DFT results

L10 NiFe(110) surface in No. 123, 7.0 Å thick film / MEAM (force field) / surface energy γ: 2.09 J m⁻²
tetragonal Sc5SiS4(110) surface in No. 87, 17.5 Å thick film / MACE-MPA-0 (machine-learned potential) / surface energy γ: 0.79 J m⁻²
tetragonal Mn-Fe-Pt-Ni compound Mn2Fe3Pt2Ni3(110) surface in No. 99, 3.7 Å thick film / MACE-MPA-0 (machine-learned potential) (remark: not the ground state) / surface energy γ: 1.81 J m⁻²
orthorhombic Ta-Cr compound Ta5Cr(100) surface in No. 65, 9.2 Å thick film / r²SCAN+rVV10 / surface energy γ: 2.83 J m⁻²